beta-gallium monotelluride, Mn_Te defect, 1-in-16 replacement; r2SCAN+D3(BJ); cell parameter a 4.050 Å; c-axis lattice parameter 16.46 Å; ⟨d⟩ from the doped site to its 3 NNs 2.610 Å; per-atom volume change ΔV/V0 -4.094 %
CoNi2Al4 in C2/m; r2SCAN meta-GGA; cell parameter a 8.794 Å; unit-cell edge length b 3.118 Å; c-axis lattice parameter 6.232 Å; mass density 5.547 g/cm³; mean nearest-neighbour (NN) spacing 2.424 Å; β (conventional cell) 95.14 deg
monoclinic Sr3Al2As4 in C2/c, #15, Pb_Al defect, 1-in-8 replacement; HSE06 hybrid DFT; cell parameter a 13.61 Å; unit-cell edge length b 10.59 Å; c-axis lattice parameter 6.903 Å; ⟨d⟩ from the doped site to its 4 NNs 2.775 Å; per-atom volume change ΔV/V0 2.313 %
cubic Rh7Co in Fm-3m, #225, Ir_Rh defect (next to 12 Rh), 1-in-28 replacement; r2SCAN meta-GGA (remark: not the ground state); cell parameter a 7.564 Å; ⟨d⟩ from the doped site to its 12 NNs 2.672 Å; per-atom volume change ΔV/V0 0.115 %
orthorhombic Nb6WIr in Amm2, #38, Sn_Nb defect (site 2 of 4), with 4.17% tin; r2SCAN meta-GGA; cell parameter a 4.573 Å; unit-cell edge length b 6.537 Å; c-axis lattice parameter 9.194 Å; ⟨d⟩ from the doped site to its 8 NNs 2.865 Å; per-atom volume change ΔV/V0 0.732 %
triclinic ordered In0.625Ga0.375Se0.5S0.5 in P1, #1; rVV10; cell parameter a 3.912 Å; unit-cell edge length b 6.791 Å; c-axis lattice parameter 16.80 Å
tetragonal Ba4As in I4/m, #87; DFT (PBEsol); cell parameter a 10.72 Å; c-axis lattice parameter 4.135 Å
Ir2W2PO9 in Cm, far pair; r2SCAN meta-GGA; cell parameter a 13.54 Å; unit-cell edge length b 7.504 Å; c-axis lattice parameter 8.712 Å; minimum P–P separation 4.634 Å